First-principles data

## Rb2AgInBr3Cl3 (space group Fmm2)
revPBE+D3(BJ) results
remark: doubtful: the cell and its end members may not have kept one structure
energy of mixing from Rb2AgInBr6 and Rb2AgInCl6 in the Fm-3m structure: 4.467 meV/atom

## Rb<sub>2</sub>AgInBrCl<sub>5</sub> (space group I4mm)
revPBE+D3(BJ) results
remark: doubtful: the cell and its end members may not have kept one structure
energy of mixing from Rb2AgInBr6 and Rb2AgInCl6 in the Fm-3m structure: 2.804 meV/atom